Calculated properties

Calculations on the Al(CH$_{3}$CH(CH$_{2}$)CH$_{3}$)2(acac) adsorbate on the (Al,Co)-terminated CoAl(110) slab (acac: acetylacetonate) with detailed balance with unit sticking on r²SCAN+rVV10//rev-vdW-DF2 (remark: the same calculation in rev-vdW-DF2 missed its lab check on binding energies; the slab's lower magnetic state isn't used) yield a log10(k$_{d}$/s⁻¹) for desorption at 200 °C of -3.6, a log10(k$_{d}$/s⁻¹) for desorption at 300 °C of 0.9 and a log10(k$_{d}$/s⁻¹) for desorption at 400 °C of 4.0.